| crystal | space group | functional | refractive index at 589 nm nearly normal to the bc plane | n (λ = 589 nm, E at 6° to c) | index of refraction at 589 nm for light polarized almost perpendicular to the ac-plane |
|---|---|---|---|---|---|
| C12H11Br2NO4 | P-1, no. 2 | r2SCAN+rVV10 shifted to the HSE06 gap | 1.61 | 1.79 | 1.92 |